Computed values

Si(111), with one H on each top Si atom, etch step (*Si)3Si(OCH3) + HF(g) → (*Si)2SiF(OCH3) + *SiH (HF breaking the Si-Si back bond), 1.15 nm² cell / r2SCAN+rVV10 / change in the cell's outward dipole (at the transition state, from the surface before the step) -0.05 e Å / Hirshfeld charge of the reacting F atom (at the transition state) -0.15 e / Hirshfeld charge of the reacting H atom (at the transition state) 0.02 e / change in the cell's outward dipole (with the products adsorbed, from the surface before the step) -0.01 e Å
amorphous SiO2 with 4.1 F per nm², etch step (*O)SiF3 + H(g) → *OH + SiF3(g) (H• breaking the last Si-O back bond, from the O side; once the site has reacted with 1 HF), at a site with one Si that starts bonded to F at 1.56, F at 1.57, F at 1.57 and O at 1.61 Å, whose 1.61 Å bond breaks, 1.45 nm² cell / r2SCAN+rVV10 (remark: one patch of a glass that a learned potential made; one site of one small amorphous model; the surface is metastable, as it has a lower form) / change in the cell's outward dipole (after the step, with any gaseous product gone, from the surface before the step) -0.12 e Å
H-terminated Ge(110) (one H per surface Ge atom), etch step (*Ge)GeH3 → *GeH + GeH2(g) (GeH2 leaving; once the site has reacted with 2 H2), cell area 1.36 nm² / r2SCAN+rVV10 (remark: may include the relief of strain in an etched pit) / change in the cell's outward dipole (after the step, with any gaseous product gone, from the surface before the step) 0.00 e Å
otherwise H-covered diamond(111), reaction SiH3* → SiH2* + H* (decomposition of an adsorbed fragment; the group's H moves to a surface C atom that is two bonds from its site) at two neighbouring top atoms (C-SiH3 and bare C), 0.88 nm² cell / r2SCAN+rVV10 / change in the cell's outward dipole (at the transition state, from the surface before the step) -0.01 e Å / change in the cell's outward dipole (with the products adsorbed, from the surface before the step) 0.02 e Å
clean GaN(11-20), reaction C3H8(g) → CH(CH3)2* + H* (dissociative adsorption; CH(CH3)2 goes to the Ga atom and H to the N atom) at two bonded surface atoms (bare Ga and bare N), 1.14 nm² cell / r2SCAN+rVV10 / change in the cell's outward dipole (at the transition state, from the surface before the step) 0.12 e Å / change in the cell's outward dipole (with the products adsorbed, from the surface before the step) 0.08 e Å